Calculated properties

Sr3Ga(BO3)3 (R-3, #148); DFT-r2SCAN; calculated density: 4.55 g/cc; decomposition energy ΔE_d (compound minus competing phases): -6 meV atom⁻¹; energy of cohesion: 6.16 eV per atom
MgTi3O6 (R-3, #148); r2SCAN+U; calculated density: 4.03 g/cc; decomposition energy ΔE_d (compound minus competing phases): 79 meV atom⁻¹
Ho2Th (Immm); DFT-r2SCAN; calculated density: 9.94 g/cc; density of states at the Fermi level: 1.454 per eV per atom
CeCuIn (P-62m, #189); DFT-r2SCAN; calculated density: 7.77 g/cc; decomposition energy ΔE_d (compound minus competing phases): -10 meV atom⁻¹; energy of cohesion: 3.82 eV per atom; density of states at the Fermi level: 0.82 per eV per atom